DFT results

* solid Zr(C5H5)2(CH3Se)2 (CH3Se has SMILES C[Se-]), molecular crystal, space group P41212, 4 formula units per primitive cell, hypothetical packing copied from the Hf analogue: r2SCAN-D4//rev-vdW-DF2 (remark: the same calculation in rev-vdW-DF2 missed its lab check on differences between like compounds) static sublimation energy (no vibrations) 110.3 kJ/mol, sublimation enthalpy at 298 K (estimated as the static energy minus 2RT) 105.4 kJ/mol, D4 dispersion part of the static sublimation energy 62.2 kJ/mol
* gas-phase reaction MoO2Br2 + Si(NH2)4 → MoO2(NHSi(NH2)3)Br + HBr, second reactant: a molecular model of an amino group; surface modeled: silicon nitride: ωB97M-V//ωB97X-D3(BJ) (remark: another of the model's groups binds in the highest saddle, which may lie too low) Eckart tunneling factor at the highest transition state (100 °C) 1, Eckart tunneling factor at the highest transition state (200 °C) 1, Eckart tunneling factor at the highest transition state (300 °C) 1, Eckart tunneling factor at the highest transition state (400 °C) 1
* zinc-blende CdS, carbon at an interstitial site: r2SCAN with HSE06 band edges (remark: a lower state may be missing; an unsure finite-size correction) zero phonon line (electron capture at charge +3) 1.27 eV, relaxation energy (electron capture at charge +3) 1.36 eV
* aqueous cleavage of the Si-N bond of Si(OPO(OH)2)(OH)2-NHSiH3 (a cluster model of nitride in phosphoric acid) by HF with H3O⁺, 3 extra explicit H2O, [preassociated etchant] = 1 M, associative mechanism: ωB97M-V/SMD//B3LYP-D4 (remark: this method missed its lab check; the change with temperature is unreliable; ωB97M-V's Si-N barriers are far below those from measured etch rates) Gibbs energy barrier at 80 °C (largest rise from the reactants or any minimum reached first) 15.7 kJ/mol, log10 of the Eyring rate per bond in s⁻¹ (80 °C, 1 mol/L of preassociated etchant) 10.5
* gas-phase silylation Mo((CH3)3CN)2(N(CH3)2)2 + Si2H6 → Mo((CH3)3CN)2(N(CH3)2)(SiH3) + SiH3N(CH3)2: PBE0-D3(BJ)//ωB97X-D3(BJ) (remark: not checked against measurements) reaction enthalpy at 298 K -14.3 kJ/mol
* CH3 adsorbate on the silicon-terminated (112) face of tetragonal-phase MoSi2: detailed balance with unit sticking on rev-vdW-DF2 (remark: this method missed its lab check on binding energies) log10 of the desorption rate constant in s⁻¹ (200 °C) -12.7, log10 of the desorption rate constant in s⁻¹ (300 °C) -7.7, log10 of the desorption rate constant in s⁻¹ (400 °C) -4.2
* wurtzite CoO(0001) with 5.7 bridging OH per nm² (a model of cobalt's native oxide), reaction O-H* + Ru(EtCp)2 → O-Ru(EtCp)* + EtCpH (Ru(EtCp)2 = bis(ethylcyclopentadienyl)ruthenium) at a full inhibitor layer of aniline (bound by aniline + OH* → C6H6N* + H2O; 3.6 per nm²), less one molecule per cell,, 1.40 nm² cell: HSE06-D3(BJ)//r2SCAN+rVV10 (remark: not checked against measurements; the reference layer relaxed to a lower form) transition-state energy (relative to the separated reactants) 2.62 eV, activation barrier (from the adsorbed state) 3.73 eV, shift of the transition-state energy by the inhibitor (inhibited less uninhibited surface, each at its best site) 1.44 eV, reaction energy (from the separated reactants to the adsorbed products) 1.61 eV, reaction energy (from the separated reactants to the separated products) 1.89 eV
* interstitial H near the interface of SiO2 on Si(001) under 1.5% biaxial tension, 0.4 Å into the amorphous SiO2 from interface 1, bonded to 1 Si at charge +1, bonded to 1 H at charge -1, Fermi level at the VBM of Si, against H2 molecules: DFT-HSE06 (remark: one site in one model; the defect moves or rebonds away from this site; not converged with the cell's size; its depth differs with its charge; not checked against measurements) formation energy (charge -1) 1.92 eV
* In-Ga-O in the amorphous phase (In:Ga at. ratio 3:1), O atom (neighbours In at 2.09 Å (which has 6 O), In at 2.13 Å (5 O), In at 2.13 Å (5 O)), no defects, quench no. 1, restructured to lower energy, spectral broadening 1 eV, energy calibration based on the experimental peak position of ZnO: r2SCAN with a full core hole (remark: not checked against measurements; a learned potential made the glass) peak cross-section of the O K-edge absorption (1st of 3 peaks) 0.89 Mb, peak cross-section of the O K-edge absorption (2nd of 3 peaks) 0.88 Mb, peak cross-section of the O K-edge absorption (3rd of 3 peaks) 0.41 Mb
* adsorbate-free GaAs(001)-β2(2×4), reaction Al(CH3)3(g) → Al(CH3)2* + CH3* (dissociative adsorption) at the two atoms of one dimer (bare As and bare As), one of the top dimers, in-plane cell area 2.55 nm²: r2SCAN+rVV10 length of the new Al-As bond in the product 2.49 Å, length of the new C-As bond in the product 1.96 Å
* polar orthorhombic (Pca21) Hf0.5Zr0.5O2 with Ti on 6.25% of the cation sites, (001) film at +2% biaxial strain, one quasi-random Hf15Zr15Ti2O64 cell, single domain, axis 1 the long one and 3 along the polarization as counted from fluorite: DFT (LDA) (remark: not checked against measurements) elastic constant C11 248 GPa, elastic constant C22 359 GPa, elastic constant C33 342 GPa, elastic constant C23 103 GPa, elastic constant C13 67 GPa, elastic constant C12 69 GPa
* W adatom on free-standing graphene with a 21.8° tilt grain boundary of pentagon-heptagon pairs, at the highest point of the minimum-energy path through the sheet: r2SCAN+rVV10 distance from the sheet's mid-plane 0.24 Å, Bader charge of W 1.78 e, Hirshfeld moment of W 0.91 μB, net spin moment 0.89 μB, shortest W-C distance 1.93 Å, deformation energy of the sheet 11.47 eV